{"formula": "TiPd12Al3", "sg": "P4/mmm, No. 123", "xc": "r²SCAN", "mean imaginary dielectric constant ε₂ due to interband transitions at wavelengths of 800 to 2500 nm": 38}
{"formula": "C6H11N3O3", "sg": "P21, No. 4", "xc": "r2SCAN+rVV10 shifted to the HSE06 gap", "n(0)": 1.58, "electronic dielectric constant": 2.50, "index of refraction at 589 nm": 1.60, "birefringence Δn at long wavelengths": 0.020, "birefringence at 589 nm": 0.021, "Abbe number Vd": 53}
{"formula": "CuAsO4", "sg": "I-4", "xc": "r2SCAN+SOC", "valence-band spin splitting [meV]": 0.00, "conduction band spin-splitting energy [meV]": 9}
{"formula": "BaRhIn4", "sg": "Pmma, No. 51", "xc": "r²SCAN", "reflectance (λ = 450 nm) [%]": 55, "reflectance (λ = 550 nm) [%]": 61, "reflectance (λ = 633 nm) [%]": 60, "reflectance (λ = 650 nm) [%]": 60}
{"formula": "NaGd3Ti2Sb2O14", "sg": "C2/m", "xc": "r²SCAN", "unsigned quadrupole coupling constant (QCC) of Sb [MHz]": 94.8, "max. NQR freq. (Sb) [MHz]": 25.9}
{"formula": "YRh7", "sg": "Fm-3m, No. 225", "xc": "r²SCAN", "incompressibility [GPa]": 224}
{"formula": "CaSn3", "sg": "P4mm", "xc": "r²SCAN", "ratio of absorption cross-section to particle volume for a small sphere suspended in water at wavelengths of 400 to 700 nm [μm²/μm³]": 9.6, "ratio of absorption cross-section to particle volume for a small sphere suspended in water at wavelengths of 700 to 1350 nm [μm²/μm³]": 1.8}
{"formula": "Ca2IrGe2", "sg": "P4/mbm, No. 127", "xc": "r²SCAN", "V/N [Å^3/atom]": 20.3}
{"formula": "Ba2InGeSe5", "sg": "Cmc21, No. 36", "xc": "r2SCAN+rVV10", "mean net atomic charge of Ba from Bader analysis [e]": 1.45, "mean net atomic charge of In from Bader analysis [e]": 1.11, "mean net atomic charge of Ge from Bader analysis [e]": 0.81, "mean net atomic charge of Se from Bader analysis [e]": -0.96}
{"formula": "C18H18BNO", "sg": "P-1", "xc": "r2SCAN+rVV10", "per-atom electron population of the occupied C(2p) states": 2.8, "normalized first moment of the occupied C 2p projected density of states about the VBM [eV]": -4.95, "per-atom electron population of the occupied H(1s) states": 0.7, "normalized first moment of the occupied H 1s projected density of states about the VBM [eV]": -6.15, "per-atom electron population of the occupied B(2p) states": 1.9, "normalized first moment of the occupied B 2p projected density of states about the VBM [eV]": -3.86}
{"formula": "Sr2GaO3Br", "sg": "P4/nmm", "xc": "r2SCAN+rVV10", "mean net atomic charge of Sr from Bader analysis [e]": 1.58, "mean net atomic charge of Ga from Bader analysis [e]": 1.90, "mean net atomic charge of O from Bader analysis [e]": -1.43, "mean net atomic charge of Br from Bader analysis [e]": -0.78}
{"formula": "NbS2", "sg": "R-3m, No. 166", "xc": "r2SCAN+rVV10", "bare Drude plasma energy [eV]": 4.20, "smallest principal value of unscreened ħω_p [eV]": 1.65, "lowest plasmon energy [eV]": 8.35, "−ε′/ε″ (633 nm)": 0.10, "solar absorptance at zero transmittance [%]": 58, "daylight transmission at 10 nm thickness [%]": 67}